Computed values

ordered In$_{0.8}$Ga$_{0.2}$As$_{0.8}$Sb$_{0.2}$ (010) surface [Cm, No. 8], d$_{slab}$ = 8.6 Å
functional: r2SCAN
VBM depth below vacuum: 5.07 eV

Sn$_5$Se$_4$ (010) surface [P2$_1$/c, No. 14], d$_{slab}$ = 11.4 Å
functional: HSE06
VBM depth below vacuum: 4.46 eV

ScPS$_4$ (scandium thiophosphate), Ti$_{Sc}$ defect in a sheet, 1-in-6 replacement
functional: HSEsol
VBM depth below vacuum: 6.53 eV

Cs$_2$OsO$_2$F$_4$ (010) surface [C2/m, No. 12], d$_{slab}$ = 6.3 Å
functional: HSE06
VBM depth below vacuum: 5.89 eV

MgGeN$_2$ (magnesium germanium nitride) [I-42d, No. 122], (110)-oriented surface, d$_{slab}$ = 6.6 Å
functional: HSE06
VBM depth below vacuum: 6.04 eV

Bi2InS4Cl [C2/m], (010) surface, 9.7 Å film
functional: r2SCAN+rVV10
VBM depth below vacuum: 6.00 eV

LuBiO$_3$ (100) surface [Pnma, No. 62], d$_{slab}$ = 12.2 Å
functional: HISS+SOC
VBM depth below vacuum: 6.49 eV

NaCl-type radium oxide (110) surface, d$_{slab}$ = 10.0 Å
functional: N12-SX
VBM depth below vacuum: 2.78 eV